Calculated properties

According to r2SCAN molecular dynamics, the recoil ejection of Si from the surface of Si(111), with one CH3 on each top Si atom (kick along the outward normal to the Si atom, which has 4 Si-Si bonds to the surface and lies 3.09 Å below the highest atom, 1.15 nm² cell at 0 K) (remark: not checked against measurements) has an estimated asymptotic outward kinetic energy of Si for an initial recoil energy of 16.5 eV of 0.13 eV.